Computed values

compound  symmetry  system  method  remark  enthalpy of formation [eV/atom]
Sr₂Pt₂Al₃GaSi₂  C2  -  DFT-r2SCAN  -  -0.81
CoCuCrS₄  P222  -  rVV10  -  -0.52
InGa7Sb8  Fmm2  -  r2SCAN+rVV10  -  -0.20
TlAsTe2  R3m  -  DFT (LDA)  doubtful: it includes the strain energy of another functional's geometry  -0.06
NbAu2  P6/mmm  -  MACE-MPA-0 (machine-learned potential)  -  -0.12
Zr₃PAs  Cmcm  -  DFT (LDA)  doubtful: it includes the strain energy of another functional's geometry  -1.05
Fe₃Al₄  C2/m  -  DFT-HSE06  doubtful  -0.20
Co₂NiCu₃  P3m1  -  DFT-PBEsol  -  0.09
Ti₂CrIr  P4/mmm  -  mBEEF  doubtful: it includes the strain energy of another functional's geometry  -0.53
LaSc₂Ni  P4/mmm  -  SevenNet-l3i5 (machine-learned potential)  -  -0.17
In2GeSTe2  I4mm  -  PET-OMAD-S (machine-learned potential)  -  -0.27
AgCuHgSiS₄  I4̄  -  PET-MAD-S 1.6 (machine-learned potential)  -  -0.47
FeTa₂S₆  Cm  -  rVV10  -  -0.98
YCuSe₂  P2/m  -  DFT-PBEsol  -  -1.24
VMo₂CrN₄  P3m1  -  MACE-MPA-0 (machine-learned potential)  -  -0.58
W₂ReS₃Se₃  Cm  two-dimensional structure, layer number N = 1  r2SCAN+D3(BJ)-ATM  doubtful: it includes the strain energy of another functional's geometry  -0.56
TiTa2Se4  C2/m  -  DFT-PBEsol  -  -0.92
Y₃MnAl₃Si₂  P6̄2m  -  PET-OMat-S (machine-learned potential)  not the ground state  -0.63
Mg₂Al₂S₃Te₂  P3̄m1  two-dimensional structure, layer number N = 1  SCAN+rVV10  -  -1.15
Sc₄HfN₅  Immm  -  DFT-PBEsol  -  -2.10
RaSrCdSb₂  Cmc2₁  -  DFT-r2SCAN  -  -1.04
CaS₂O₆  R3  two-dimensional structure, layer number N = 1  SevenNet-l3i5+D3(BJ) (machine-learned potential)  -  -1.75
Au₃Ag₂In₃  P6₃/mcm  -  SOGGA  doubtful: it includes the strain energy of another functional's geometry  -0.14
Ag₂ClBr  I4̄2d  -  DFT-r2SCAN  -  -0.54
Sc2Ni3Ge  P63/mmc  -  PET-OMat-S (machine-learned potential)  -  -0.66
ScInGa₂O₆  Imm2  -  MACE-MPA-0 (machine-learned potential)  -  -2.35
TiHf₈  P6/mmm  -  BLYP  doubtful: it includes the strain energy of another functional's geometry  0.10
Ta₂AuAl  I4/mmm  -  DFT-r2SCAN  -  -0.26
HfSnS₄  P2₁/m  two-dimensional structure, layer number N = 1  SCAN  doubtful: it includes the strain energy of another functional's geometry  -1.09
Cu₄Mg₂SiGeSe₇S  Pm  -  DFT-HSE06  -  -0.68
Ga₄Al₂AsSb₅  C2  -  DFT-HSE06  -  -0.29
Ir₂Co₄Pt  Imm2  -  DFT (LDA)  doubtful: it includes the strain energy of another functional's geometry  0.01